Calculated properties

amorphous In-Zn oxide (In:Zn = 5:1), In atom (bonded to 5 O at 2.09 to 2.39 Å), defect-free, quenched sample 3
functional: HSE06 on r²SCAN geometries
remark: such values missed their lab check, which had only other elements; a learned potential made the glass
C_Q (e²qQ/h) of ¹¹⁵In: -103 MHz

hydroxylated m-HfO₂(-111) slab with 2.3 singly coordinated and 2.3 bridge-bonded OH groups per nm² of surface, N atom (in C4H13N2OZr; bonded to 2 C and Zr, and to Hf of the surface; one of 2 alike) of the adsorbed product of the step O-Zr(NMe2)3* + H2O → O-Zr(NMe2)2(OH)* + HNMe2 (earlier: Zr(NMe2)4 binds at O-H and loses NMe2 as HNMe2), adsorbate coverage of 0.76 per nm²
functional: r²SCAN on r²SCAN+rVV10 geometries
remark: the product may have lower forms
ground-state Bader charge of N: -1.30 e
final-state partial charge on N from Bader analysis, including the charge of the core hole: -1.21 e
adsorbate Bader electron gain in the core-hole state (overstates charge transfer): 0.24
highest minus lowest initial-state N 1s core-level shift (CLS) among like atoms: 0.13 eV

zircon-type ZrSiO₄, Y(Zr)-Al(Si) associate, charge -1, spin 1/2, about Cs symmetry, nucleus: Zr with 8 O at 2.11 to 2.28 Å, 2.28 Å from the atom with the most spin
functional: HSE06 hybrid DFT
e²qQ/h (⁹¹Zr): -16.6 MHz
η_EFG: 0.39
Voronoi spin population of the atom: -0.012 electrons
atomic s spin population ρs (PAW sphere): -0.002 electrons
PAW-sphere p spin population of the atom: -0.001 electrons
integrated d spin density inside the atomic PAW sphere: -0.009 electrons

interstitial H near the interface of pseudomorphic Al0.5Ga0.5N on GaN(0001), 6.3 Å into the Al0.5Ga0.5N from interface 1, the Ga face, (0001), of GaN against Al0.5Ga0.5N, bonded to 1 Ga + 1 N at charge +1, bonded to 1 Al + 2 Ga at charge -1
functional: TASK
remark: one site in one model; its depth differs with its charge; the same calculation in HSE06 missed its lab check
defect transition level (+1/-1) above EV of GaN: 2.47 eV

non-crystalline Ga-Zn oxide of metal composition Ga:Zn = 5:1, Ga atom (neighbours O at 1.82, 1.83 and 1.85 Å; H at 1.58 Å; nearest metal Ga at 3.07 Å; 1.58 Å from the defect) at an O vacancy holding one H (charge +1; as H on metal; the missing O was bonded to 3 Ga; nearest metals Ga at 1.9 Å, Ga at 2.0 Å, Ga at 2.1 Å, Ga at 3.0 Å and Ga at 3.5 Å)
functional: LAK on r²SCAN geometries
remark: such values missed their lab check; a learned potential made the glass
⁷¹Ga quadrupolar coupling constant C_Q: 8.4 MHz
quadrupolar asymmetry: 0.24

amorphous In-Ga-Zn oxide (In:Ga:Zn = 2:1:1), O atom (bonded to 2 In, 1 Ga and 1 Zn at 1.91 to 2.21 Å), defect-free, quenched sample 8
functional: HSE06 on r²SCAN geometries
remark: such values missed their lab check; a learned potential made the glass; the sign means little, as η is near 1
electric quadrupole coupling constant C_Q of the O-17 nucleus: 2.98 MHz

EtOH adsorbed on bare tetragonal W2N(001), of the β-Mo2N type, molecular adsorbate, areal density 0.68 nm⁻²
functional: r²SCAN+rVV10
remark: this method missed its lab check; the surface is metastable, as it has a lower form
E_slab+ads − E_slab − E_ads,free: -1.33 eV

lone Cu adatom on biaxially stretched graphene (1.5% tensile strain)
functional: transition-state theory on r²SCAN+rVV10
remark: this method missed its lab check on barriers; only a scale, as the barrier is under 3 kT
per-path rate constant for hopping in the lowest-barrier direction at 25 °C: 8.7e+11 s⁻¹
per-path rate constant for hopping in the lowest-barrier direction at 100 °C: 9.1e+11 s⁻¹
per-path rate constant for hopping in the lowest-barrier direction at 250 °C: 9.6e+11 s⁻¹
per-path rate constant for hopping in the lowest-barrier direction at 400 °C: 9.9e+11 s⁻¹

a-InGaZnO₄ cooled at a rate of 270 × 10¹² K/s, Ga atom (bonded to 4 O; 3.16 Å from the defect) at interstitial H (charge +1; as a hydroxyl; nearest metals Ga at 2.4 Å, Zn at 2.5 Å, Ga at 3.2 Å, Ga at 3.3 Å and In at 3.4 Å)
functional: LAK on r²SCAN geometries
remark: such values missed their lab check; a learned potential made the glass; the sign means little, as η is near 1
⁷¹Ga quadrupolar coupling constant C_Q: -9.5 MHz

gaseous S(NH2)2, name: diamidosulfur
functional: binary-encounter-Bethe (BEB) theory on G0W0 levels//ωB97X-D3(BJ)
remark: not checked against measurements
electron impact energy at maximum σ_ion: 71 eV

β-phase Si₃N₄(0001) with surface group densities of 6.0 nm⁻² (NH₂) and 6.0 nm⁻² (NH), reaction N-SiH2Cl* + H → N-SiH2* + HCl (ligand's removal by a hydrogen atom; following N-H* + SiH2Cl2 → N-SiH2Cl* + HCl; the grafted Si is bonded to one NH of the surface), 1.50 nm² supercell
functional: ωB97M-V//r²SCAN+rVV10
remark: not checked against measurements
adsorption energy prior to reaction, negative for binding: 0.01 eV
reaction energy from separated reactants to separated products: 0.51 eV
reaction energy excluding product desorption (separated reactants to adsorbed products): 0.38 eV
desorption energy E_des (gaseous product): 0.12 eV

amorphous 1:2:1 indium-gallium-zinc oxide, Ga atom (neighbours O at 1.84, 1.90 and 1.96 Å; nearest metal Zn at 3.18 Å; 1.79 Å from the defect) with the most spin in its sphere at an O vacancy holding one H (charge 0; as H on metal; the missing O was bonded to 1 In, 1 Ga and 1 Zn; nearest metals Ga at 1.8 Å, Zn at 2.2 Å, In at 2.5 Å, Zn at 3.2 Å and Ga at 3.2 Å)
functional: HSE06 on r²SCAN geometries
remark: a learned potential made the glass; this form is never the stable one in HSE06
s contribution to the local spin moment in the PAW sphere: 0.151 electrons
atomic p spin population (PAW sphere): 0.097 electrons
on-site d spin population (PAW sphere): 0.007 electrons

AlClI₂ adspecies on the Al termination of Ni₂Al₃(10-11)
functional: rev-vdW-DF2
shortest adsorbate-surface Al-Al bond length: 2.53 Å
shortest adsorbate-to-substrate I–Al bond distance: 2.79 Å
Al-Cl bond length of the adsorbed species: 2.13 Å
Al-I bond length of the adsorbed species: 2.74 Å

MgO (Fm-3m), Ti on Mg's site next to a vacancy of Mg, charge -1, spin 1/2, about Cs symmetry, nucleus: Ti with 6 O at 1.95 to 2.17 Å, part of the defect and with the most spin
functional: PBEsol on HSE06 geometries
remark: transition-metal guests' couplings missed their lab check; the orbital term is left out, and may be large
axial component of the ⁴⁷Ti hyperfine tensor, (A∥ − a_iso)/2: 16.0 MHz

Si–Ge bond cleavage in Si(GeH₃)₂(OH)-GeH₃ (a cluster model of SiGe) by aqueous F⁻ in the presence of NH₄⁺, 3 more waters included explicitly, 1 mol dm⁻³ etchant with its components already associated, proceeds associatively
functional: ωB97M-V/SMD//B3LYP-D4
remark: this method missed its lab check; the vibrations don't confirm a saddle
ΔG of TS1 for Si-F bond formation at 25 °C with respect to the separate reactants: 40.8 kJ mol⁻¹

polar orthorhombic (Pca21) Hf0.5Zr0.5O2 with Sc on 12.5% of the cation sites and Mo on 6.25% of the cation sites, stress-free, one quasi-random Hf13Zr13Sc4Mo2O64 cell, single domain, axis 1 the long one and 3 along the polarization as counted from fluorite
functional: GGA-PBEsol
remark: not checked against measurements
33 component of the piezoelectric stress tensor e: -1.71 C/m²
31 component of the piezoelectric stress tensor e: -2.27 C/m²
32 component of the piezoelectric stress tensor e: -1.85 C/m²
15 component of the piezoelectric stress tensor e: -0.43 C/m²
24 component of the piezoelectric stress tensor e: 0.68 C/m²

SiH₂Cl₂ adsorbed on the Si-terminated TaSi₂(10-12) surface precovered with 11.8 Si atoms/nm², supercell area of 1.53 nm²
functional: optB88-vdW//rev-vdW-DF2
remark: the same calculation in rev-vdW-DF2 missed its lab check on clean surfaces
chemisorption or physisorption energy (negative if bound): -0.57 eV

wurtzite GaN (P6₃mc), Fe(Ga)-F(N) associate, charge +1, spin 2, about Cs symmetry, nucleus: Ga with 4 N at 1.91 to 1.96 Å, 3.22 Å from the atom with the most spin, mean of 2 alike
functional: DD-PBE0 on HSE06 geometries
remark: the isotropic part lacks core polarization
isotropic hyperfine parameter a(⁶⁹Ga): 16.3 MHz
anisotropic part (A∥ − a_iso)/2 of the ⁶⁹Ga hyperfine interaction: 1.16 MHz

HfZrO4 (Pc), F on O's site next to La on Zr's site, polar orthorhombic phase, Hf and Zr in alternate (001) planes, charge +1, spin 1/2, on the O site with 2 Hf and 1 Zr at a mean 2.11 Å, about C1 symmetry, nucleus: Zr with 7 O at 2.02 to 2.29 Å, 2.12 Å from the atom with the most spin
functional: HSE06 hybrid DFT
remark: a lower, rearranged state exists; the isotropic part lacks core polarization
⁹¹Zr anisotropic hyperfine coupling constant b (A∥ = a + 2b): -0.81 MHz

surface step Ru(dmbd)(CO)₂* → Ru(CO)₂* + dmbd* on Ru(0001), dmbd: 2,3-dimethylbutadiene
functional: harmonic transition-state theory on RPBE//rev-vdW-DF2
remark: a ligand is bound by another atom than usual; an earlier saddle may be higher; only an estimate, as no saddle converged
log₁₀(k_−1/s⁻¹), reverse step, per site with θ = 1 for each reacting adsorbate, T = 300 °C: 5.8

non-crystalline Ga-Zn oxide of metal composition Ga:Zn = 2:1, Zn atom (bonded to 4 O; to 5 O without the defect; 2.46 Å from the defect) at an O vacancy holding two H (charge +2; as one H on metal and a hydroxyl; the missing O was bonded to 2 Ga and 2 Zn; nearest metals Ga at 1.7 Å, Ga at 2.3 Å, Zn at 2.4 Å, Zn at 2.5 Å and Ga at 3.5 Å)
functional: r2SCAN meta-GGA
remark: not checked against measurements; a learned potential made the glass; without the cell's charged background, about 0.2 eV higher per unit of positive charge; with the core hole its sign may differ
initial-state zinc 1s core-electron binding energy minus its mean value in the film without defects: 0.36 eV
initial-state contribution to the Zn 1s binding energy shift, referenced to the same atom with no defect present: 0.16 eV

non-crystalline AlOF, ligand transfer F* + BBr3 → Br* + BFBr2, which hands Br to a top Al atom (originally bonded to 4 F and 2 O), 1.39 nm² supercell
functional: rev-vdW-DF2//r²SCAN+rVV10
remark: not checked against measurements; includes a rearrangement after desorption; one site of one small amorphous model; the starting site has a lower form
desorption energy of the product molecule: -0.49 eV

normal spinel MgAl₂O₄, Nb(Mg) center
functional: r²SCAN with HSE06 band edges
remark: such peaks were too low in GaN
PL band maximum ħω_max for radiative capture of a VBM hole in charge state +1: 2.64 eV

w-AlN, Ga(Al)-B(Al) associate, charge +1, spin 1/2, about C1 symmetry, nucleus: Al with 4 N at 1.86 to 1.88 Å, 1.88 Å from the atom with the most spin, the higher in isotropic coupling's size of 2 such
functional: DD-PBE0 on HSE06 geometries
remark: the isotropic part lacks core polarization
isotropic ²⁷Al HFCC: -28.1 MHz
b(²⁷Al) = (A∥ − A_iso)/2: 1.23 MHz